| Compound | Case | Functional | Remark | Smallest bond length d(Ge–Ge) [Å] | Ge-Ge bond length (max) [Å] | Germanium–nitrogen bond distance to the adsorbate [Å] |
|---|---|---|---|---|---|---|
| bare Ge(100), with buckled dimers (p(2×2)) | surface Ge atom (bonded to 3 Ge, and to N of the adsorbate; 0.4 Å below the adsorbate-free surface's top heavy atom) beside the adsorbed product of the step SiH2(NEt2)2 → SiH2(NEt2)* + NEt2*, coverage 0.78 per nm² | r2SCAN+rVV10 | the product may have lower forms | 2.46 | 2.50 | 1.87 |